Calculated properties

With r²SCAN, we obtain for TlTeI3 (space group P1, #1) a shear modulus of 3 GPa and a Young's modulus of 9 GPa.
With r²SCAN, we obtain for ordered W0.8Mo0.2 (space group I4/m, #87) a shear modulus of 153 GPa and a Young's modulus of 395 GPa.
Calculations on GaO (space group Imm2, #44) with r²SCAN yield a shear modulus of 44 GPa and a Young's modulus of 110 GPa.
Calculations on AuGd (space group Pm-3m, #221) with r²SCAN yield a shear modulus of 32 GPa and a Young's modulus of 85 GPa.
With r2SCAN+D4, we obtain for Y2SiI2 (space group R-3m) a shear modulus of 15 GPa and a Young's modulus of 37 GPa.
Calculations on HgFe2(AsO4)2(OH)2 (space group P21/c) with r2SCAN+U yield a shear modulus of 43 GPa and a Young's modulus of 111 GPa.
Calculations on CoSrF5 (space group P21/c, #14) with r²SCAN yield a shear modulus of 28 GPa and a Young's modulus of 73 GPa.
With r²SCAN, we obtain for Zr4AlN3 (space group P63/mmc, #194) a shear modulus of 123 GPa and a Young's modulus of 303 GPa.
Calculations on In7Ni3 (space group Im-3m, #229) with r²SCAN yield a shear modulus of 48 GPa and a Young's modulus of 121 GPa.
With r²SCAN, we obtain for Zr4BN2 (space group C2/m, #12) a shear modulus of 113 GPa and a Young's modulus of 278 GPa.
With r2SCAN+rVV10, we obtain for Bi3VO7 (space group P-1) a shear modulus of 30 GPa and a Young's modulus of 77 GPa.
With r²SCAN, we obtain for ZnRh2W (space group P4/mmm, #123) a shear modulus of 120 GPa and a Young's modulus of 309 GPa.
With r²SCAN, we obtain for ZnTc2Zr3 (space group P-3m1, #164) a shear modulus of 64 GPa and a Young's modulus of 169 GPa.
Calculations on cubic double perovskite AlSr2SbO6 with r²SCAN yield a shear modulus of 118 GPa and a Young's modulus of 290 GPa.
With r²SCAN, we obtain for Pt4CaSi2 (space group P42/mnm, #136) a shear modulus of 57 GPa and a Young's modulus of 154 GPa.
Calculations on LiSc3Ru2 (space group P4/mmm) with r²SCAN yield a shear modulus of 36 GPa and a Young's modulus of 90 GPa.
Calculations on VGaF6 (space group R-3, #148) with r2SCAN+U yield a shear modulus of 43 GPa and a Young's modulus of 93 GPa.
Calculations on La3Rh7Pd2 (space group R-3m) with r²SCAN yield a shear modulus of 47 GPa and a Young's modulus of 128 GPa.
Calculations on MgBe2Te3 (space group Cc) with r²SCAN yield a shear modulus of 27 GPa and a Young's modulus of 69 GPa.
Calculations on Al4Ru2Th3 (space group P-6, #174) with r²SCAN yield a shear modulus of 41 GPa and a Young's modulus of 108 GPa.
Calculations on HgZn3O4 (space group Pmn21) with r²SCAN yield a shear modulus of 29 GPa and a Young's modulus of 81 GPa.
With r2SCAN+U, we obtain for Co3NiAgO8 (space group C2/m, #12) a shear modulus of 40 GPa and a Young's modulus of 104 GPa.
Calculations on ordered CdTe0.25Se0.75 (space group I-42m, #121) with r2SCAN+rVV10 yield a shear modulus of 14 GPa and a Young's modulus of 39 GPa.
Calculations on MgCaSrP2 (space group Cmc21, #36) with r2SCAN+rVV10 yield a shear modulus of 34 GPa and a Young's modulus of 84 GPa.
Calculations on NbTi2La2CsO10 (space group P4mm, #99) with r²SCAN yield a shear modulus of 51 GPa and a Young's modulus of 129 GPa.
Calculations on Ni13Fe3 (space group P-6m2, #187) with r²SCAN yield a shear modulus of 102 GPa and a Young's modulus of 264 GPa.
Calculations on AgPSe (space group Pnma, #62) with r2SCAN+rVV10 yield a shear modulus of 11 GPa and a Young's modulus of 30 GPa.
Calculations on Ca3Si2P4 (space group P21/c, #14) with r2SCAN+rVV10 yield a shear modulus of 46 GPa and a Young's modulus of 112 GPa.
Calculations on Cu2CdGeTeS3 (space group Cm) with r2SCAN+rVV10 yield a shear modulus of 26 GPa and a Young's modulus of 71 GPa.
Calculations on L12 Pt3Sc with r²SCAN yield a shear modulus of 98 GPa and a Young's modulus of 255 GPa.
With r2SCAN+rVV10, we obtain for Mg2BaP2 (space group P-3m1, #164) a shear modulus of 42 GPa and a Young's modulus of 100 GPa.
Calculations on PtTe2 (space group P-3m1, #164) with r²SCAN yield a shear modulus of 26 GPa and a Young's modulus of 65 GPa.